Calculated properties

Crystal & Space group & Case & Theory & Remark & Activation energy for interstitial diffusion at equilibrium, referenced to the most stable site [eV] \\
\hline
Hf & P6_3/mmc & rhodium impurity atoms dissolved & r²SCAN & this method missed its lab check & 1.71 \\